Calculated properties

chalcopyrite SnMgSb₂ / r²SCAN / elastic constant C13 32.93 GPa / elastic constant C33 56.62 GPa / elastic constant C44 25.33 GPa / Poisson's ratio (Hill) 0.303 / longitudinal wave velocity of the polycrystalline aggregate 3.771 km s⁻¹ / polycrystalline shear wave velocity 2.006 km s⁻¹
Ti-Pd-Cu compound TiPd₂Cu in I4/mmm, No. 139 / GGA-PBEsol / elastic constant C13 155.6 GPa / elastic constant C33 269.9 GPa / elastic constant C44 102.7 GPa / directionally averaged bare plasma frequency 4.227 eV / unscreened plasma energy in the basal plane 3.759 eV / ρ_0λ averaged over transport directions 13.08 10⁻¹⁶ Ω m²
Ca-Ru-Zn compound CaRuZn₂ in P4/mmm, No. 123 / GGA-PBEsol / elastic constant C13 63.31 GPa / elastic constant C33 110.9 GPa / elastic constant C44 59.02 GPa / directionally averaged bare plasma frequency 3.028 eV / unscreened plasma energy in the basal plane 3.013 eV / c-axis Drude plasma frequency 3.058 eV
Rb2CaMgBi2 in P-4m2 / SOGGA / elastic constant C13 11.80 GPa / elastic constant C33 28.71 GPa / elastic constant C44 6.76 GPa / Poisson's ratio (Hill) 0.269 / longitudinal wave velocity of the polycrystalline aggregate 2.622 km s⁻¹ / polycrystalline shear wave velocity 1.473 km s⁻¹
MgCu₂Se₂ (magnesium copper selenide) in P-3m1, No. 164 / GGA-PBEsol / elastic constant C13 50.62 GPa / elastic constant C33 133.2 GPa / elastic constant C44 34.69 GPa / Poisson's ratio (Hill) 0.319 / longitudinal wave velocity of the polycrystalline aggregate 4.521 km s⁻¹ / polycrystalline shear wave velocity 2.333 km s⁻¹
K₂CsOCl in P4/mbm, No. 127 / r²SCAN / elastic constant C13 9.31 GPa / elastic constant C33 45.25 GPa / elastic constant C44 8.01 GPa / Poisson's ratio (Hill) 0.267 / longitudinal wave velocity of the polycrystalline aggregate 3.433 km s⁻¹ / polycrystalline shear wave velocity 1.935 km s⁻¹
RuPdGe₂ (ruthenium palladium germanide) in P4/mmm, No. 123 / GGA-PBEsol / elastic constant C13 160.8 GPa / elastic constant C33 204.9 GPa / elastic constant C44 38.84 GPa / directionally averaged bare plasma frequency 5.474 eV / unscreened plasma energy in the basal plane 5.457 eV / c-axis Drude plasma frequency 5.508 eV
Cs₃Rb₂AuSb₂ (cesium rubidium gold antimonide) in R-3m, No. 166 / GGA-PBEsol / elastic constant C13 4.66 GPa / elastic constant C33 38.46 GPa / elastic constant C44 4.09 GPa / Poisson's ratio (Hill) 0.302 / longitudinal wave velocity of the polycrystalline aggregate 2.219 km s⁻¹ / polycrystalline shear wave velocity 1.181 km s⁻¹